Computed values

| crystal | case | functional | remark | seg. energy w.r.t. mid-film (negative means favorable) [eV per La] |
|---|---|---|---|---|
| free-standing (001) slab of polar orthorhombic (Pca21) Hf0.5Zr0.5O2 with 6 cation layers | polar axis c, Hf and Zr in alternate planes, 1×2 cell, with 2 × (OH⁻ added on the positive face and H⁺ added on the negative face), doped with 1 La for Hf and 1 F for O per 53 Å² cell, dopants in the outermost cation layer at the polarization's negative face | r2SCAN+rVV10 | this method missed its lab check; includes a lasting rearrangement of the host with the dopants in the middle; includes a rearrangement of a face with the dopants in the middle | -2.009 |
| free-standing (010) slab of polar orthorhombic (Pca21) HfO2 with 6 cation layers | polar axis c, 2×1 cell, bare, doped with 1 La for Hf and 1 interstitial H per 53 Å² cell, dopants in the second cation layer at the face with the higher vacuum level before doping | PBEsol on r2SCAN+rVV10 geometries | the same calculation in r2SCAN+rVV10 missed its lab check | -0.553 |
| free-standing rutile (P42/mnm) TiO2(110) slab with 6 cation layers | 2×1 cell, bare, 1 La on Ti sites and 1 F on O sites per 38 Å² cell, dopants in the second cation layer | r2SCAN on r2SCAN+rVV10 geometries | the same calculation in r2SCAN+rVV10 missed its lab check | -0.559 |